When zinc-blende BeTe is calculated with r2SCAN, the lattice thermal conductivity along the most conductive direction at room temperature (BTE, r2SCAN) is 77.79 W/(m·K).
We ran r2SCAN on Li5AlO4 (Pmmn) and found that its lattice thermal conductivity along the most conductive direction at room temperature (BTE, r2SCAN) is 10.39 W/(m·K).
When Rb2ZrTe3 (#14) is calculated with r²SCAN+rVV10, the lattice thermal conductivity along the most conductive direction at room temperature (BTE, r2SCAN) is 0.62 W/(m·K).
We ran r2SCAN on ZnSiAsP (Cc) (temperature: 300) and found that its lattice thermal conductivity along the most conductive direction at room temperature (BTE, r2SCAN) is 24.89 W/(m·K), its direction-averaged phonon thermal conductivity of the isotopically pure crystal at room temperature from the Boltzmann transport equation with r2SCAN is 23.13 W/(m·K), its 4-phonon to total scattering rate ratio for heat-carrying modes (phonon BTE, r2SCAN, 300 K) is 6.2 %, its phonon mean free path at 50% cumulative lattice thermal conductivity at room temperature (BTE, r2SCAN) is 383.1 nm, its lattice thermal conductivity along the a axis at room temperature from the Boltzmann transport equation with r2SCAN is 21.86 W/(m·K) and its lattice contribution to the thermal conductivity along b at room temperature (Boltzmann transport, r2SCAN meta-GGA) is 20.77 W/(m·K).
We ran r²SCAN+rVV10 on AgPt2Se3 (#164) and found that its lattice thermal conductivity along the most conductive direction at room temperature (BTE, r2SCAN) is 3.32 W/(m·K).
We ran r2SCAN on Mg2ZnS3 (#9) and found that its lattice thermal conductivity along the most conductive direction at room temperature (BTE, r2SCAN) is 13.96 W/(m·K).
When LuGaO3 (#185) is calculated with r2SCAN, the lattice thermal conductivity along the most conductive direction at room temperature (BTE, r2SCAN) is 17.25 W/(m·K).
When MgZnPtO4 (#74) is calculated with r2SCAN, the lattice thermal conductivity along the most conductive direction at room temperature (BTE, r2SCAN) is 49.03 W/(m·K).
We ran r2SCAN on Ca3ZnO4 (#186) and found that its lattice thermal conductivity along the most conductive direction at room temperature (BTE, r2SCAN) is 16.23 W/(m·K).
We ran r2SCAN on β-Y2Si2O7 and found that its lattice thermal conductivity along the most conductive direction at room temperature (BTE, r2SCAN) is 10.79 W/(m·K).
We ran r2SCAN on PbCu2O2 (C2/c) and found that its lattice thermal conductivity along the most conductive direction at room temperature (BTE, r2SCAN) is 3.43 W/(m·K).
We ran r²SCAN+rVV10 on hexagonal GaTe (P63/mmc) and found that its lattice thermal conductivity along the most conductive direction at room temperature (BTE, r2SCAN) is 17.81 W/(m·K).
When Mg3WN4 (#31) is calculated with r2SCAN, the lattice thermal conductivity along the most conductive direction at room temperature (BTE, r2SCAN) is 41.81 W/(m·K).
We ran r2SCAN on Sc2In4O9 (#165) and found that its lattice thermal conductivity along the most conductive direction at room temperature (BTE, r2SCAN) is 10.45 W/(m·K).
We ran r2SCAN on Cu2CdGeTe3S (#8) and found that its lattice thermal conductivity along the most conductive direction at room temperature (BTE, r2SCAN) is 4.22 W/(m·K).
When MgZn2P2 (#164) is calculated with r²SCAN+rVV10, the lattice thermal conductivity along the most conductive direction at room temperature (BTE, r2SCAN) is 4.35 W/(m·K).